First-principles data

Task: estimate the optB86b-vdW result for As₃Ga₄In₂NSb₂ (space group No. 1) (remark: doubtful: it includes the strain energy of another functional's geometry).
Answer: ΔEf -0.14 eV per atom

Task: estimate the DFT-LDA result for AsCl₆MgTl (space group No. 149) (on the lattice of MgTlSbCl6) (remark: doubtful: it relaxed to a cell whose proportions differ from the given one's by over 8%).
Answer: lowest zone-center optical phonon frequency (negative if imaginary) 29.87 cm-1

Q: What does EAM (force field) give for W3Ta (space group Pmm2)?
A: The G_VRH is 121.5 GPa, the modulus of elasticity (Hill average) is 315.5 GPa, the Poisson's ratio (Hill) is 0.298, the aggregate compressional wave velocity VP is 4.842 km s⁻¹, the transverse sound velocity vt of the polycrystalline aggregate is 2.596 km s⁻¹ and the Debye temperature from elastic wave velocities is 336.6 K.

Task: estimate the PBEsol on HSE06 bands + SOC result for Y2CS (space group R3m) (-1.5% biaxial strain in the (11-20) plane) (remark: doubtful).
Answer: Tr(μh)/3 at room temperature 79.28 cm2/V·s, average hole drift mobility in the plane of strain at room temperature 97.86 cm2/V·s and p-type carrier mobility at room temperature, perpendicular to the plane of applied strain 42.12 cm2/V·s